Calculated properties

At the DD-PBE0 on HSE06 geometries level, a magnesium–scandium defect pair (Mg_Si–Sc_Si) in 4H-silicon carbide [P6₃mc] (4H polytype, charge +1, spin 2, on the hexagonal site of Si and the quasi-cubic site of Si, about Cs symmetry, nucleus: Sc with 5 C at 2.09 to 2.87 Å, part of the defect, 2.16 Å from the atom with the most spin) (remark: transition-metal guests' couplings missed their lab check; the ground state is unsure) shows a ⁴⁵Sc isotropic hfc constant of 17.6 MHz and a b(⁴⁵Sc) (where A_∥ = a + 2b) of 7.60 MHz. At the HSE06 on r2SCAN geometries level, an O atom (bonded to 3 In and 1 Ga; 2.86 Å from the defect) at an O vacancy holding one H (charge -1; as H on metal; the missing O was bonded to 2 In and 1 Ga; nearest metals Ga at 1.7 Å, In at 1.8 Å, In at 2.2 Å, Ga at 3.1 Å and Ga at 3.4 Å) in non-crystalline In–Ga–Zn oxide with [In]:[Ga]:[Zn] = 3:2:1 (remark: such values missed their lab check; a learned potential made the glass; it may ionize in a larger cell; metals trap two of the electrons, and in HSE06 such forms are almost never as stable as charge +1) shows a ¹⁷O quadrupolar coupling constant C_Q of -1.06 MHz. According to r2SCAN+rVV10 on rev-vdW-DF2 geometries, an ordered monolayer of the thiol C6H6S (R-SH → RS* + ½ H2, R = phenyl) on bare WC(0001), ending in W (4.55 molecules per nm², 2 per cell) (remark: this kind of calculation missed its lab check; such changes were mostly too negative) has a work function shift ΔΦ on coating of -2.44 eV. At the r2SCAN ΔSCF on r2SCAN+rVV10 geometries level, a Cl atom (bonded to 3 Ta of the surface) of reacted SiMe3Cl (split into C2H6Si (on Ta), CH3 (on Ta) and Cl (on Ta)) on bare θ-TaN(0001), ending in Ta (coverage 1.12 per nm²) (remark: not checked against measurements; the surface is metastable, as it has a lower form; other products may be lower) shows a core-level Cl 2p3/2 binding-energy shift (relative to Cl bonded to Si in gaseous SiMe3Cl, after adding the adsorbate-free surface's work function) of -0.48 eV, an initial-state part of the Cl 2p3/2 shift (relative to Cl bonded to Si in gaseous SiMe3Cl, after adding the adsorbate-free surface's work function) of 2.75 eV and a final-state (screening) part of the Cl 2p3/2 shift (relative to Cl bonded to Si in gaseous SiMe3Cl, after adding the adsorbate-free surface's work function) of -3.23 eV. According to PBEsol, C atom adsorption on the (111) surface of iridium [Fm3̄m] (non-reconstructed (332) vicinal, 12.5 Å terraces between close-packed type-B steps with triangular microfacets, C binding to 1 Ir on the step edge, 1 in the terrace and 2 at the step bottom, C–C spacing 8.1 Å along the step) (remark: converged only to about 0.04 eV) has a work function change relative to the clean surface of 0.06 eV. At the r2SCAN+rVV10//rev-vdW-DF2 level, Si₃H₈* → SiH₃SiH₂SiH₂* + H* on Cl-precovered, Si-terminated NiSi₂(111) (8.7 Cl/nm²) (simulation cell of 1.15 nm² in the surface plane) (remark: the same calculation in rev-vdW-DF2 missed its lab check on clean surfaces' barriers; the surface itself rearranges; the layer rearranges into a higher form than its reference, and a lower one may exist) shows an energy barrier for the surface reaction from the adsorbed initial state of 1.64 eV, an activation barrier for the back reaction starting from separately adsorbed products of 0.92 eV, a transition-state energy relative to the gas-phase reactant of 1.27 eV and a transition-state destabilisation relative to the clean surface, both energies referenced to the gas (positive = less stable) of 1.08 eV. According to r2SCAN, an In atom (bonded to 6 O; 3.50 Å from the defect) at interstitial H (charge +1; as a hydroxyl; nearest metals In at 2.4 Å, In at 2.4 Å, In at 2.5 Å, In at 2.7 Å and In at 3.5 Å) in amorphous In2O3 (remark: not checked against measurements; a learned potential made the glass; the structure isn't a minimum in HSE06; without the cell's charged background, about 0.2 eV higher per unit of positive charge; with the core hole its sign may differ) has an initial-state In 1s core-level binding energy shift relative to the In average in the defect-free film of -0.02 eV and a ΔE_B(In 1s, initial state) with respect to the same site in the defect-free cell of 0.08 eV. According to HSE06, a gallium–vacancy defect pair (Ga_As–V_As) in gallium arsenide (total magnetic moment 1 μB for q = 0 and 0 μB for q = -1, metastable configuration at q = -1) has a (0/-) CTL above the VBM of 0.59 eV and a (0/-) CTL below the CBM of 0.76 eV. According to PBEsol, the band of the bend of OH bonded to two Al (one mode per cell) at the reacting site before the step O-MoCl4* + H2O → O-MoCl3(OH)* + HCl (earlier: MoCl5 binds at O-H and loses Cl as HCl) on α-Al₂O₃(0001) (hydroxylated, bridging OH: 15.3 nm⁻²) (lateral cell size 1.4 nm²) (remark: not checked against measurements) has an IR intensity per cell with the field normal to the surface of 2.8 km/mol. At the r2SCAN + one-dimensional multiphonon theory with HSE06 coupling level, a vacancy of O in cubic Sc2O3 [Ia-3] (net spin 0 μB at charge +2 and 1 μB at charge +1) (remark: other routes probably dominate; depends on where the coupling is taken; such values missed their lab check badly, and real capture can be far faster) shows a direct nonradiative multiphonon electron capture cross section at T = 300 K, initial charge state +2 of 1.6e-15 cm². At the r2SCAN molecular dynamics level, the recoil ejection of AlCl from the surface of initially clean Al(111) with 1.2 Cl atoms added per nm² (kick along the outward normal to the group fragment of 1 Al and 1 Cl as a whole, which has 6 Al-Al bonds to the surface and whose Al lies 2.18 Å below the highest atom, 0.83 nm² cell at 0 K, one trajectory after a recoil of 2.819 eV) shows a greatest force pulling the fragment of 1 Al and 1 Cl back of 1.48 eV/Å, a rise of the fragment of 1 Al and 1 Cl at the greatest force of 1.55 Å, an angle of its flight from the normal (as the fragment of 1 Al and 1 Cl comes clear) of 2 degrees, a kinetic energy of its lateral motion (as the fragment of 1 Al and 1 Cl comes clear) of 0.00 eV, a kinetic energy of its rotation and vibration (as the fragment of 1 Al and 1 Cl comes clear) of 0.01 eV and a kinetic energy of the slab (as the fragment of 1 Al and 1 Cl comes clear) of 0.11 eV. At the HSE06 ΔSCF on r2SCAN+rVV10 geometries level, a C atom (bonded to H and 2 C) of intact adsorbed hexafluoroacetylacetone (enol) on clean Ge(100)-p(2×2) with buckled dimers (coverage = 0.78/nm2) (remark: its lab check passed, but had no case like this) shows a BE(C 1s) relative to E_vac of the surface prior to adsorption (single-line experimental calibration) of 289.38 eV. At the rev-vdW-DF2 level, the band of the Si-O stretch of OH bonded to Si (one mode per cell) at the reacting site after the step O-HfCl3* + MeOH → O-HfCl2(OMe)* + HCl (earlier: HfCl4 binds at O-H and loses Cl as HCl) on hydroxylated (101) face of α-cristobalite SiO₂ with 4.9 OH nm⁻² present as single silanols (lateral cell size 1.6 nm²) (remark: not checked against measurements; the product may have lower forms) shows an IR intensity per cell with the field normal to the surface of 51 km/mol. At the rev-vdW-DF2 level, *CHCCHCHO → *CHCHCCH + *O over Rh(100) (remark: this method missed its lab check) shows an energy barrier for the surface reaction from the adsorbed initial state of 1.11 eV. According to RPBE on r2SCAN+rVV10 geometries, a shorted capacitor of wurtzite AlN (0001) between O-ended RuO2(101) electrodes (8 cation planes thick, rutile RuO2 strained to fit the film, single domain, polarized from bottom to top, with one N vacancy in the outermost layer at the bottom interface, one per 50 Å², neutral cell) (remark: not checked against measurements; an electrode reconstructed; the defect may be spread over several sites) has an uncorrected E_form per vacancy with μ set by N₂ at 0 K of -1.99 eV. At the HISS + transition-state theory with a kT/h prefactor level, oxygen vacancy near the interface of (0001)-oriented GaN with Al₂SiO₅ (2.4 Å into the amorphous Al2SiO5 from interface 1, the Ga face, (0001), of GaN against Al2SiO5, total charge 0, reaction: Si-Si + H2 → Si-H + H-Si) (remark: one path at one site in one model; not checked against measurements) shows a log10(k_reverse [s⁻¹]) at 125 °C, incl. ZPE of -23.6 and a log10(k_reverse [s⁻¹]) at 400 °C, incl. ZPE of -8.4. According to PBEsol ΔSCF on r2SCAN+rVV10 geometries, a surface Pt atom (bonded to 9 Pt, and to N of the adsorbate; 0.1 Å above the adsorbate-free surface's top heavy atom; one of 2 alike) beside the adsorbed product of the step Hf(NMe2)4 → Hf(NMe2)3* + NMe2* on bare Pt(111) slab (coverage = 0.94/nm2) (remark: its lab check passed, but had no case like this; the program warned about the relaxation's electronic state; the product may have lower forms) has an E_B(Pt 4f7/2) (E_F = 0, calibrated to one experimental line) of 71.35 eV and a Pt 4f7/2 binding energy shift relative to the substrate peak of 0.29 eV. According to CCSD(T)//ωB97X-D3(BJ), the reaction of W(CH₃O)Cl₅ with CH₃OH to form W(CH₃O)₂Cl₄ and HCl in the gas phase (remark: the same calculation in ωB97M-V missed its lab check on transition metals' reaction enthalpies) has a Δ_rH(298 K) of -66.2 kJ/mol. According to DLPNO-CCSD(T)/CBS//B3LYP-D4 plus ωB97M-V/SMD solvation, the cleavage of the Si–O bond in SiH(CH₃)₂-OSiH₃ (a model cluster for a silylated oxide or low-k dielectric) by aqueous OH⁻ (associative attack at 1 molar etchant, with 3 more water molecules included explicitly) (remark: this method missed its lab check) has a Gibbs free energy barrier at 25 °C (largest rise from the reactants or any preceding minimum) of 61.3 kJ/mol and a log10(k_Eyring/s⁻¹) per bond at 25 °C with 1 mol/L etchant of 2.1. According to rev-vdW-DF2, CH₃CH₂OH(ads) → CH₂CH₂OH(ads) + H(ads) on Ru(0001) with 1.3 nm⁻² of preadsorbed 2,4-dimethylpentadienyl (1.59 nm² cell, dmpd: 2,4-dimethylpentadienyl) (remark: not checked against measurements) has a reaction energy relative to isolated adsorbed species, without coadsorbate interactions of -0.18 eV. At the G0W0@ωB97X-D3(BJ)//ωB97X-D3(BJ) level, gaseous Ir(hfac)(CO) (name: carbonyl(hexafluoroacetylacetonato)iridium) (remark: not checked against measurements) shows an electron binding energy of occupied level 13, numbered downward from the highest with degenerate levels taken together of 16.0 eV, an electron binding energy of occupied level 14, numbered downward from the highest with degenerate levels taken together of 16.1 eV, an electron binding energy of occupied level 15, numbered downward from the highest with degenerate levels taken together of 16.2 eV, an electron binding energy of occupied level 16, numbered downward from the highest with degenerate levels taken together of 16.4 eV, an electron binding energy of occupied level 17, numbered downward from the highest with degenerate levels taken together of 17.1 eV and an electron binding energy of occupied level 18, numbered downward from the highest with degenerate levels taken together of 17.1 eV. According to r2SCAN, a Ga atom (neighbours O at 1.87, 1.88, 2.00 and 2.17 Å; H at 1.68 Å; nearest metal Ga at 2.94 Å; 1.68 Å from the defect) at an O vacancy holding one H (charge 0; as H on metal; the missing O was bonded to 1 In, 1 Ga and 1 Zn; nearest metals In at 1.9 Å, Ga at 1.9 Å, Zn at 2.3 Å, Ga at 3.5 Å and Ga at 3.7 Å) in non-crystalline In–Ga–Zn oxide with [In]:[Ga]:[Zn] = 1:4:1 (remark: not checked against measurements; a learned potential made the glass; it may ionize in a larger cell; this method's Ga and In couplings were 30 to 70% too small in two measured radicals; the isotropic part lacks core polarization; this form is never the stable one in HSE06) has a ⁶⁹Ga isotropic hyperfine coupling constant of 419 MHz, a ⁶⁹Ga hyperfine tensor principal component with the smallest absolute value of 402 MHz, a ⁶⁹Ga hyperfine tensor eigenvalue of second-largest magnitude of 403 MHz and a ⁶⁹Ga hyperfine coupling A_zz (largest-magnitude principal value) of 452 MHz. At the HSE06 level, the Ga_As centre near the interface of Al₂O₃-capped In₀.₅Ga₀.₅As(110) (In₀.₅Ga₀.₅As side of interface 1 (upper (110) face, against Al₂O₃), 5.1 Å deep, coordinated by 2 Ga + 2 In) (remark: one site in one model) shows a net magnetic moment (spin only) in charge state 0 of 0.00 μ_B, a minimum bond length at the Ga atom (Ga–Ga bond), charge state 0 of 2.413 Å and an intrinsic atomic orbital charge, Ga atom, q = 0 of -0.19 e. According to r2SCAN, an O atom (of a hydroxyl; neighbours Ga at 1.88 Å (which has 4 O), In at 2.11 Å (4 O); H at 1.005 Å; 1.0 Å from the defect) at interstitial H (charge +1; as a hydroxyl; nearest metals Ga at 2.4 Å, Ga at 2.5 Å, In at 2.6 Å, Ga at 2.7 Å and In at 3.0 Å) in non-crystalline In–Ga–Zn oxide with [In]:[Ga]:[Zn] = 1:2:1 (remark: such values missed their lab check; a learned potential made the glass) has a ¹⁷O quadrupolar coupling constant C_Q of 5.26 MHz and a η_Q of 0.54. According to B3LYP-D4/C-PCM, H₃O⁺-mediated Si–N hydrolysis in the SiN_x cluster model Si(NH₂)₃-NH₂ in aqueous acid (associative attack at 1 molar etchant, with 6 more water molecules included explicitly) (remark: this method missed its lab check; ωB97M-V's Si-N barriers are far below those from measured etch rates) has a Gibbs free energy rise ΔG (25 °C, between the two barrier-defining points of ωB97M-V) of 25.4 kJ/mol. According to r2SCAN+rVV10, a Cl atom (bonded to 3 Ag of the surface) of the adsorbed product of the step MoO2Cl2 → MoO2Cl* + Cl* on bare Ag(111) slab (coverage = 0.87/nm2) (remark: the product may have lower forms) has a shortest Cl–Ag bond length to the surface of 2.61 Å, a length of the longest bond from chlorine to surface silver of 2.64 Å and a perpendicular height above the outermost heavy atom of the adsorbate-free substrate of 2.0 Å. According to r2SCAN + T-matrix and Boltzmann transport, palladium on the gallium site (Pd_Ga) in beta-gallium oxide (direction-averaged, octahedral Ga position, defect charge +1, N_defect = 1 x 10^20 cm^-3, carrier scattering of phonons omitted) (remark: this method missed its lab check on dopants that give free carriers) has a LTC at 300 K with the defect modelled solely by its mass difference ΔM of 18.2 W/m·K. At the optB88-vdW//rev-vdW-DF2 level, the elementary step SiH₃CH₃* → CH₃* + SiH₃* on the Si-terminated tetragonal WSi₂(112) slab bearing 8.0 Cl per nm² (simulation cell of 1.24 nm² in the surface plane) (remark: the same calculation in rev-vdW-DF2 missed its lab check on clean surfaces' barriers; the layer has a lower arrangement that the search missed; the surface itself rearranges; counts from the reactant's rearranged layer; the top may be too high, as its layer is in a higher form than the reactant's; may include a further rebuilding of the surface; only an estimate, as no saddle converged) shows a transition-state energy relative to the gas-phase reactant of 2.79 eV and a transition-state destabilisation relative to the clean surface, both energies referenced to the gas (positive = less stable) of 1.84 eV. At the HSE06 level, Si on Hf's site in HfSiO4 [I41/amd] (net spin 1 μB at charge +1 and 0 μB at charge 0) (remark: the same atoms are lower as another defect) shows a (+/0) CTL above the VBM of 0.63 eV and a (+/0) CTL below the CBM of 6.62 eV. According to HSE06, silver on the silicon site (Ag_Si) in beta-silicon nitride (charge -1, spin 1, about Cs symmetry, nucleus: N with 2 Si at 1.69 Å and 1 Ag at 2.03 Å, 2.03 Å from the atom with the most spin) has a p-projected spin magnetization within the atom's PAW sphere of 0.248 electrons. According to r2SCAN-D4//rev-vdW-DF2, gaseous BiC4H10 in the saturated vapor over solid Bi2(Et)4 (molecular solid, space group: P21/c, formula units per primitive cell: 2) (remark: the same calculation in rev-vdW-DF2 missed its lab check on differences between like compounds; melting and decomposition are ignored; this method overstates metal-organics' vapor pressures, on average over tenfold) has a mole fraction at T(P_vap = 1 Torr) of 2.8e-08. At the DD-PBE0 level, an O vacancy in amorphous In-Ga-Zn oxide (In:Ga:Zn = 5:1:3) (remark: a learned potential made the glass; not checked against measurements) shows a standard deviation over samples of the barrier to long-range migration out of the deepest site, charge state +2 of 0.18 eV.